DFT results

compound	symmetry	system	method	remark	result
NiAs-type SnCu	P63/mmc	As substituting for Cu, 12.5% As	DFT (PBEsol)	-	DOS within ~0.4 eV of E$_F$ 0.374 states/eV per atom
TaNbWAl$_9$	Fmm2	cadmium dopant on an aluminum site (next to 8 Al, 2 Nb, 1 Ta and 1 W), 1 in 27	DFT (PBEsol)	-	DOS within ~0.4 eV of E$_F$ 0.278 states/eV per atom
AlB2-type TaB$_2$	P6/mmm	yttrium dopant on a tantalum site, 4.17% Y	DFT (r2SCAN)	doubtful: the k-mesh, or the interpolation on it, may be too coarse	DOS within ~0.4 eV of E$_F$ 0.289 states/eV per atom
Cr3Si-type V$_3$Ge	-	arsenic dopant on a germanium site, 1 in 8	DFT-LDA	-	DOS within ~0.4 eV of E$_F$ 1.269 states/eV per atom
ZrRhCuSi$_2$	I-4m2	gold dopant on a copper site, 1 in 5	DFT-LDA	-	DOS within ~0.4 eV of E$_F$ 0.484 states/eV per atom
1T-NbS2	P-3m1	-	optB88-vdW	-	DOS within ~0.4 eV of E$_F$ 0.543 states/eV per atom
LaIrAl$_2$	R3m	nickel dopant on an iridium site, 1 in 16	r2SCAN+rVV10	-	DOS within ~0.4 eV of E$_F$ 0.642 states/eV per atom
GeSi$_3$C$_3$Sn	P1	neutral silicon monovacancy (site 6 of 6), 32-atom cell	hybrid DFT (HSE06)	-	DOS within ~0.4 eV of E$_F$ 0.147 states/eV per atom
orthorhombic intermetallic Y₂IrNiAl	Imm2	Pd atom occupying an Ir lattice site (Pd_Ir), 16.7% Pd	DFT (PBEsol)	-	DOS within ~0.4 eV of E$_F$ 0.759 states/eV per atom
Ti$_4$C$_3$S	P6$_3$/mmc	fluorine dopant on a carbon site (site 2 of 2), 5.56% F	r2SCAN+rVV10	-	DOS within ~0.4 eV of E$_F$ 0.331 states/eV per atom
cubic perovskite BaMoO$_3$	-	niobium dopant on a barium site, 1 in 8	DFT (PBEsol)	doubtful: the cell's symmetry or starting geometry may have kept it from a lower structure	DOS within ~0.4 eV of E$_F$ 0.476 states/eV per atom
Ta$_3$V$_3$CrGa	R3	-	hybrid DFT (HSE06)	-	DOS within ~0.4 eV of E$_F$ 0.736 states/eV per atom; ΔH$_{mix}$ relative to V$_6$CrGa (Pm-3) and Ta$_6$CrGa (Pm-3) 97.86 meV atom⁻¹
TiAl2	Cmmm	-	r2SCAN+rVV10	-	DOS within ~0.4 eV of E$_F$ 0.445 states/eV per atom
MgCu$_2$Zn$_4$	I4/mmm	indium dopant on a magnesium site, 1 in 4	vdW-DF3-opt1	-	DOS within ~0.4 eV of E$_F$ 0.299 states/eV per atom
Ni$_6$In$_2$C	P4/mmm	chlorine dopant on a carbon site, 1 in 4	DFT (r2SCAN)	-	DOS within ~0.4 eV of E$_F$ 0.710 states/eV per atom
Zr4AuC2As	P-6m2	-	HSE03	-	DOS within ~0.4 eV of E$_F$ 0.443 states/eV per atom